crystal  case  theory  remark  average nearest-neighbour bond length in cation plane 7 starting from the higher-vacuum-level face [angstrom]  average nearest-neighbour bond length in cation plane 8 starting from the higher-vacuum-level face [angstrom]
freestanding (011)-oriented monoclinic Hf0.5Zr0.5O2 (P21/c) thin film with a thickness of 8 cation layers  Hf and Zr in alternate planes, with 3 HF taken up on each face per 38 Å² cell  r²SCAN+rVV10  not checked against measurements; sensitive to the arrangement of H  2.118  2.104